Computed values

Task: estimate the r2SCAN+rVV10 result for a (1 3 1)-oriented surface of PuBi$_{2}$ (#63).
Answer: specific surface energy 0.78 J m-2

Q: What does r2SCAN+U give for a (1 0 0)-oriented surface of Ag$_{2}$ZnMnO$_{4}$ (#10) (remark: may be polar)?
A: The specific surface energy is 0.91 J m-2.

Q: What does r2SCAN give for a (0 0 1)-oriented surface of Sc$_{2}$SbO (#59)?
A: The specific surface energy is 0.68 J m-2.

Q: What does PBEsol give for a (0 1 0)-oriented surface of LaIrIn$_{2}$ (#63)?
A: The specific surface energy is 0.96 J m-2.